DFT results

When Hf6RuRh5 [#65] is calculated with r2SCAN, the electronic density of states at the Fermi level N(E_F) is 0.83 per eV per atom.
We ran r2SCAN on Sc5MgP6 [#12] and found that its reflectance (λ = 450 nm) is 36 %, its reflectance (λ = 550 nm) is 35 %, its reflectance (λ = 633 nm) is 38 % and its reflectance (λ = 650 nm) is 39 %.
When ScMgZr2 [#99] is calculated with r2SCAN, the elastic tensor component C11 is 109 GPa, the elastic tensor component C12 is 31.3 GPa, the elastic tensor component C13 is 59.0 GPa, the elastic tensor component C33 is 82.0 GPa, the elastic tensor component C44 is 53.3 GPa and the elastic tensor component C66 is 15.8 GPa.
We ran r²SCAN + spin-orbit coupling on Mn3Co [I4/mmm] and found that its Co orbital moment for magnetization along the c axis is 0.048 Bohr magnetons and its orbital moment μ_L of Co for spins parallel to the a axis is 0.047 Bohr magnetons.
When α-K2Hg3Ge2S8 is calculated with HSE06, the calculated direct band gap is 2.99 eV, the calculated band-gap energy (incl. SOC) is 2.32 eV and the calculated spin-orbit-corrected direct band-gap energy is 2.96 eV. Experiment gives K2Hg3Ge2S8 (Aea2) a band gap of 2.64 eV (α, orthorhombic).
When Lu2SnAt2 [#166] is calculated with r²SCAN+rVV10, the formation energy is -1.01 eV per atom.
When RbDy2Cl7 [#62] is calculated with r²SCAN+rVV10, the average Bader volume of Rb is 27.9 Å^3, the average Bader volume of Dy is 15.0 Å^3 and the average Bader volume of Cl is 30.5 Å^3.
We ran r2SCAN on TaNb3Ni2 [#42] and found that its CIE L* is 81, its a* (CIELAB colour) is 2, its CIELAB b* is 4 and its CIELAB chroma C* is 4.
We ran r²SCAN+rVV10 on Y6IrAs2 [#189] and found that its electronic density of states at the Fermi level N(E_F) is 0.36 per eV per atom.
We ran r2SCAN on GeV2S4 [#12] and found that its worst-axis ρ_0λ is 329 ×10⁻¹⁶ Ω m².
When CsMnF4·2H2O [#15] is calculated with r²SCAN+U, the number of 1s electrons per hydrogen atom in filled states is 0.3, the occupied H 1s band centre relative to the VBM is -7.36 eV, the number of 2p electrons per fluorine atom in filled states is 5.7 and the occupied F 2p band centre relative to the VBM is -3.40 eV.
When Zr5Si2As [#140] is calculated with r2SCAN, the ε_1 at 633 nm is 3.4 and the imaginary permittivity ε″ at 633 nm is 16.